Formula, Symmetry, Case, Functional, Remark, Surface energy [J/m2], experiment
AgO, I41/a, "(001) surface, 4.6 Å film", MACE-MPA-0 (machine-learned potential), -, 0.62, -
(010) PdNiSi₂ surface, P2₁/m, 8.4 Å slab, DFT-LDA, -, 1.96, -
(001) pyrite-type PtP₂ surface, Pa3̄, 8.6 Å slab, DFT (PBE), doubtful: it includes the strain energy of another functional's geometry, 1.46, -
(112̄0) CdZn₂O₃ surface, P3m1, 6.7 Å slab, MACE-MPA-0 (machine-learned potential), -, 0.69, -
(100) YMnAl surface, P4/nmm, 10.5 Å slab, DFT-LDA, doubtful: it includes the strain energy of another functional's geometry, 1.68, -
PtPdAuIn, Pmm2, "(110) surface, 4.8 Å film", DFT (PBE), -, 0.88, -
(110) NaAgO surface, F4̄3m, 10.1 Å slab, r2SCAN meta-GGA, doubtful: it includes the strain energy of another functional's geometry, 0.36, -
(100) YSc₄N₅ surface, C2/m, 4.7 Å slab, PET-OMat-S (machine-learned potential), -, 2.86, -
(110) zinc-blende CdSe surface, -, 12.9 Å slab, bond-order (force field), -, 0.75, -
(010) Ta₂O₅ surface, Pmmn, 13.0 Å slab, DFT (PBEsol), -, 0.77, -
(111) L12 CuNi₃ surface, -, 4.0 Å slab, PET-OMat-S (machine-learned potential), -, 1.89, -
(101̄0) Hf₂TiCN₂ surface, P3̄m1, 5.5 Å slab, DFT (PBE), -, 2.73, -
(112̄0) PbSnSSe surface, R3m, 8.5 Å slab, PET-MAD-S 1.6 (machine-learned potential), -, 0.19, -
(010) SrCuFeO₃ surface, Amm2, 3.9 Å slab, MACE-MPA-0 (machine-learned potential), -, 0.78, -
(100) CaAgNiP₂ surface, I4̄m2, 8.1 Å slab, DFT (PBEsol), -, 0.95, -
(0001) dhcp Co surface, P6₃/mmc, 14.1 Å slab, DFT (PBE), -, 2.10, "Co (Fm-3m): mean surface energy 2.282 J/m² (high temperature, near melting point)"
(112̄0) TaCu surface, R3̄m, 8.3 Å slab, DFT (PBEsol), -, 2.19, -
(0001) α-Sc surface, -, 10.2 Å slab, PET-OMAD-S (machine-learned potential), -, 1.16, -
(112̄0) Si₂CGe surface, P3m1, 3.5 Å slab, DFT (PBE), -, 0.31, -
(001) IrCoSi₂ surface, P2₁, 4.6 Å slab, PET-OMat-S (machine-learned potential), -, 1.49, -
(110) Ru₂CoNi surface, Pmmm, 8.4 Å slab, SevenNet-l3i5 (machine-learned potential), -, 2.07, -
(100) Zr₂N surface, P4₂/mnm, 5.4 Å slab, DFT (PBE), doubtful: it includes the strain energy of another functional's geometry, 2.34, -
(100) Hg₂MgS₂Se surface, I4̄m2, 6.3 Å slab, PW91, doubtful: it includes the strain energy of another functional's geometry, 0.30, -
rhombohedral Bi, R-3m, "(11-20) surface, 9.2 Å film", WC, -, 0.45, Bi (phase not stated): mean surface energy 0.501 J/m² (509 to 518 K)